Calculations on KPo₄Te₃ (space group R-3m) with r2SCAN+rVV10 yield a formation enthalpy of -0.17 eV atom⁻¹. Calculations on Cs₂Sb₂O₂F₁₀ (space group P2/m) with r2SCAN+rVV10 yield a formation enthalpy of -2.49 eV atom⁻¹.